DFT results

amorphous HfO₂ with 6.7 OH groups/nm², C atom (bonded to H and 2 C; one of 4 alike) of intact adsorbed MgCp2, 0.84 nm⁻² coverage | r²SCAN ΔSCF on r²SCAN+rVV10 geometries (remark: its lab check passed, but had no case like this; one small patch, and a learned potential made the glass; partly dissociated, with a bond stretched by over 18%) | carbon 1s ionisation energy referred to the adsorbate-free surface's vacuum level after calibration against a single measured line: 287.75 eV
(111) surface of iridium with 25% of its fcc hollows occupied by oxygen in a 2×2 superstructure, C atom (in C6H14NSi; bonded to 3 H and C; one of 4 alike) of reacted SiH3(NiPr2) (split into C6H14NSi (on Ir and O), 2 × H (on Ir) and OH (with O from the slab, with no bond to the surface)), 0.98 nm⁻² coverage | PBEsol ΔSCF on r²SCAN+rVV10 geometries (remark: its lab check passed, but had no case like this; other products may be lower) | EB(C 1s) (EF = 0, calibrated to one experimental line): 283.74 eV